Computed values

Within r2SCAN+rVV10, monoclinic TiTe₅ (space group Cm, #8) is found to have an average net Bader charge per Ti atom of 1.46 e and an average net Bader charge per Te atom of -0.29 e.